First-principles data

compound & space group & functional & result \\
\hline
C4H8AgNO4S2 & P21/c & r²SCAN+rVV10 shifted to the HSE06 gap & refractive index at 589 nm (along b) 1.80; refractive index at 589 nm (along a) 1.85; refractive index at 589 nm (perpendicular to the ab plane) 1.88 \\
MnThTe3 & Cmcm & r²SCAN+rVV10 & sizes of spin moments (with spin-orbit coupling, Mn) 4.35 μB \\
PbBi2TeO8 & Cmmm & r2SCAN & field gradient Vzz (Te) 5.40 ×10²¹ V/m²; field gradient's asymmetry (Te) 0.14 \\
C12H13B2N & P-1 & r²SCAN+rVV10 shifted to the HSE06 gap & refractive index at 589 nm (along a) 1.62; refractive index at 589 nm (at 13° from b) 2.07; refractive index at 589 nm (nearly perpendicular to the ab plane) 2.24 \\
lanthanum nickel germanide La2Ni9Ge & Cmmm & r2SCAN & electrons per atom (filled shells, La 5d) 2.5; band centre from the Fermi level (filled shells, La 5d) -2.87 eV; electrons per atom (filled shells, La 4f) 0.3; band centre from the Fermi level (filled shells, La 4f) -1.85 eV; electrons per atom (filled shells, Ni 3d) 8.9; band centre from the Fermi level (filled shells, Ni 3d) -1.82 eV \\
Co3InSn5 & P6/mmm & r2SCAN & volume 20.6 Å³ per atom \\
Ba2Pd4GeBi3 & P-4m2 & r²SCAN+rVV10 & states at Fermi level with spin-orbit coupling 0.54 per eV per atom \\
Sc-Ru-Cu compound Sc3RuCu2 & P4/mmm & r2SCAN & states at the Fermi level 0.60 per eV per atom \\